Crystal & Case & Theory & Remark & Isotropic ¹⁴N hyperfine coupling a [MHz] & Axial ¹⁴N hyperfine coupling b (A∥ = a + 2b) [MHz] \\
\hline
2H-aluminum nitride & Ge_Al-C_N pair, charge +1, spin 1/2, about Cs symmetry, nucleus: N with 4 Al at 1.89 to 1.91 Å, 3.02 Å from the atom with the most spin, mean of 2 alike & r2SCAN on HSE06 geometries & in a test radical the isotropic part was over 25% off the all-electron value & 5.98 & 3.14 \\